Computed values

Q: What does DFT-r2SCAN give for Sr2AlGe [#38]?
A: The incompressibility is 37 GPa.

Q: What does DFT-r2SCAN give for Mg2Te3O8 [#15]?
A: The incompressibility is 50 GPa.

Task: estimate the DFT-r2SCAN result for Mg2Ga [#190].
Answer: incompressibility 52 GPa

Task: estimate the DFT-r2SCAN result for Na2Yb2B2TeO10 [#14].
Answer: incompressibility 111 GPa

Q: What does DFT-r2SCAN give for HfZrPd4Zn2 [P4/mmm]?
A: The incompressibility is 160 GPa.

Task: estimate the DFT-r2SCAN result for SrNb6Sn6 [#191].
Answer: incompressibility 115 GPa

Q: What does DFT-r2SCAN give for La2Au3Si [#25]?
A: The incompressibility is 83 GPa.

Q: What does r²SCAN+rVV10 give for RhBr3 [#12]?
A: The incompressibility is 26 GPa.

Task: estimate the DFT-r2SCAN result for La2ScAlO [#123].
Answer: incompressibility 73 GPa

Task: estimate the r²SCAN+rVV10 result for CsReBr4 [#61].
Answer: incompressibility 12 GPa

Task: estimate the DFT-r2SCAN result for TaRhIrGa [#119].
Answer: incompressibility 260 GPa

Task: estimate the DFT-r2SCAN result for Pd3Ag2Sn [Cmmm].
Answer: incompressibility 136 GPa

Q: What does r²SCAN+rVV10 give for SrTeS3 [#33]?
A: The incompressibility is 32 GPa.

Q: What does r²SCAN+U give for FePd3O6 [#65]?
A: The incompressibility is 202 GPa.

Q: What does DFT-r2SCAN give for Ba2Mg4Sn3Sb [#115]?
A: The incompressibility is 41 GPa.

Task: estimate the DFT-r2SCAN result for Ca9Fe2N8 [#12].
Answer: incompressibility 57 GPa

Task: estimate the DFT-r2SCAN result for LiSr2Si3 [Fddd].
Answer: incompressibility 48 GPa

Q: What does DFT-r2SCAN give for MgIr2In [#225]?
A: The incompressibility is 185 GPa.

Task: estimate the DFT-r2SCAN result for Ti2Ni2Sn [P4/mbm].
Answer: incompressibility 157 GPa

Q: What does r²SCAN+rVV10 give for Y2BiP [#166]?
A: The incompressibility is 75 GPa.

Task: estimate the DFT-r2SCAN result for Sc3Pd4Zn [#166].
Answer: incompressibility 126 GPa

Q: What does DFT-r2SCAN give for Ti2FeCoIr2Al2 [#115]?
A: The incompressibility is 220 GPa.

Q: What does r²SCAN+rVV10 give for CaBr2·4H2O [#2]?
A: The incompressibility is 27 GPa.

Task: estimate the DFT-r2SCAN result for PdAu2Ga2 [C2/m].
Answer: incompressibility 115 GPa